Simulation summary

monoclinic HfO2 in P21/c, N on O's site next to Ta on Hf's site, in its lowest form at each charge / HSE (remark: not checked against measurements) / formation energy relative to the unstrained crystal at -1.5% hydrostatic volume strain, defect charge 0: -44 meV / formation energy relative to the unstrained crystal at +1.5% hydrostatic volume strain, defect charge 0: 49 meV / formation energy at -2% (001) biaxial strain relative to the unstrained crystal, q = 0: -123 meV / formation energy at +2% (001) biaxial strain relative to the unstrained crystal, q = 0: 120 meV / ΔE^f (q = 0, σ ∥ [100], ε = -1%): -14 meV / ΔE^f (q = 0, σ ∥ [100], ε = +1%): 17 meV
wurtzite AlN in P63mc, Ti(Al)–Zr(Al) complex, most favourable atomic arrangement for each defect charge / HSE (remark: not checked against measurements) / change in defect formation energy at -1.5% volumetric strain under hydrostatic deformation, charge state +1, Fermi level at the VBM: 250 meV / change in defect formation energy at +1.5% volumetric strain under hydrostatic deformation, charge state +1, Fermi level at the VBM: -242 meV / formation energy at -2% (001) biaxial strain relative to the unstrained crystal, charge state +1, Fermi level at the valence band maximum: 564 meV / formation energy at +2% (001) biaxial strain relative to the unstrained crystal, charge state +1, Fermi level at the valence band maximum: -582 meV / formation energy at -1% strain under [100] uniaxial stress relative to the unstrained crystal, charge state +1, energetically most favourable orientation, Fermi level at the valence band maximum: 88 meV / formation energy at +1% strain under [100] uniaxial stress relative to the unstrained crystal, charge state +1, energetically most favourable orientation, Fermi level at the valence band maximum: -117 meV
alpha-Al2O3, Zn(Al)–Zn(Al) complex, most favourable atomic arrangement for each defect charge / HSE (remark: the spin is unsure; the supercell may bias an open shell's anisotropy; not checked against measurements) / change in defect formation energy at -1.5% volumetric strain under hydrostatic deformation, charge state +1, Fermi level at the VBM: 216 meV / change in defect formation energy at +1.5% volumetric strain under hydrostatic deformation, charge state +1, Fermi level at the VBM: -220 meV / formation energy at -2% (001) biaxial strain relative to the unstrained crystal, charge state +1, Fermi level at the valence band maximum: 489 meV / formation energy at +2% (001) biaxial strain relative to the unstrained crystal, charge state +1, Fermi level at the valence band maximum: -391 meV / formation energy at -1% strain under [100] uniaxial stress relative to the unstrained crystal, charge state +1, energetically most favourable orientation, Fermi level at the valence band maximum: 81 meV / formation energy at +1% strain under [100] uniaxial stress relative to the unstrained crystal, charge state +1, energetically most favourable orientation, Fermi level at the valence band maximum: -81 meV
monoclinic ZrO2 in P21/c, Ga(Zr)–N(O) complex, most favourable atomic arrangement for each defect charge / HSE (remark: the supercell may bias an open shell's anisotropy; not checked against measurements) / change in defect formation energy at -1.5% volumetric strain under hydrostatic deformation, charge state +3, Fermi level at the VBM: 96 meV / change in defect formation energy at +1.5% volumetric strain under hydrostatic deformation, charge state +3, Fermi level at the VBM: -140 meV / formation energy at -2% (001) biaxial strain relative to the unstrained crystal, charge state +3, Fermi level at the valence band maximum: -37 meV / formation energy at +2% (001) biaxial strain relative to the unstrained crystal, charge state +3, Fermi level at the valence band maximum: -231 meV / change in defect formation energy at -1% strain under uniaxial stress along [100], charge state +3, Fermi level at the VBM: -1 meV / change in defect formation energy at +1% strain under uniaxial stress along [100], charge state +3, Fermi level at the VBM: -19 meV
HfSiO4 in I41/amd, Al on Si's site next to Si on Hf's site, in its lowest form at each charge / HSE (remark: the supercell may bias an open shell's anisotropy; not checked against measurements) / change in defect formation energy at -1.5% volumetric strain under hydrostatic deformation, charge state -2, Fermi level at the VBM: 176 meV / change in defect formation energy at +1.5% volumetric strain under hydrostatic deformation, charge state -2, Fermi level at the VBM: -214 meV / formation energy at -2% (001) biaxial strain relative to the unstrained crystal, charge state -2, Fermi level at the valence band maximum: 4 meV / formation energy at +2% (001) biaxial strain relative to the unstrained crystal, charge state -2, Fermi level at the valence band maximum: -276 meV / formation energy at -1% strain under [100] uniaxial stress relative to the unstrained crystal, charge state -2, energetically most favourable orientation, Fermi level at the valence band maximum: -18 meV / formation energy at +1% strain under [100] uniaxial stress relative to the unstrained crystal, charge state -2, energetically most favourable orientation, Fermi level at the valence band maximum: -82 meV
β-Ga2O3, point defect Ir(Ga), most favourable atomic arrangement for each defect charge / HSE (remark: the supercell may bias an open shell's anisotropy; not checked against measurements) / change in defect formation energy at -1.5% volumetric strain under hydrostatic deformation, charge state +2, Fermi level at the VBM: 55 meV / change in defect formation energy at +1.5% volumetric strain under hydrostatic deformation, charge state +2, Fermi level at the VBM: -55 meV / formation energy at -2% (001) biaxial strain relative to the unstrained crystal, charge state +2, Fermi level at the valence band maximum: 79 meV / formation energy at +2% (001) biaxial strain relative to the unstrained crystal, charge state +2, Fermi level at the valence band maximum: 88 meV / change in defect formation energy at -1% strain under uniaxial stress along [100], charge state +2, Fermi level at the VBM: -18 meV / change in defect formation energy at +1% strain under uniaxial stress along [100], charge state +2, Fermi level at the VBM: 20 meV